Crystal & Case & Theory & Remark & Initial-state part of the Pt 4f7/2 shift (relative to Pt bonded to 8 C in gaseous Pt(MeCp)Me3, after adding the adsorbate-free surface's work function) [eV] \\
\hline
adsorbate-free Pt (111) facet & Pt atom (in C9H15Pt; bonded to 8 C) of the adsorbed product of the step Pt(MeCp)Me3 → C9H15Pt* + H* (Pt(MeCp)Me3 dissociates at a C-H bond of the ring's methyl), coverage 0.94 per nm² & r2SCAN ΔSCF on r2SCAN+rVV10 geometries & not checked against measurements; the program warned about the relaxation's electronic state; the product may have lower forms; less sure for a transition metal in a compound & 2.34 \\